Calculated properties

At the r2SCAN+rVV10 level, AlSb shows a ΔEf of -0.23 eV per atom. Experimentally, it has a formation enthalpy of -50.2 kJ/mol (cubic, 298 K). According to DFT-r2SCAN, TaMoGaB₃ (space group #63) has a ΔEf of -0.52 eV per atom. At the DFT-r2SCAN level, Gd₃ErTi₄O₁₄ (space group #166) shows a ΔEf of -3.61 eV per atom. According to DFT-r2SCAN, Mg₃Be₁₂Sc₂N₁₂ (space group #162) has a ΔEf of -1.29 eV per atom. At the DFT-r2SCAN level, KSrCaNF₂ (space group #160) shows a ΔEf of -2.39 eV per atom. According to r2SCAN+rVV10, Cs₂SnTe₄ (space group #15) has a ΔEf of -0.73 eV per atom. According to DFT-r2SCAN, V3Pt4 (space group I4/mmm) has a ΔEf of -0.62 eV per atom. At the optB86b-vdW level, RuO4 (space group C2/c) shows a ΔEf of -0.76 eV per atom. In the lab, it shows a formation enthalpy of -240 kJ/mol (monoclinic, 298 K).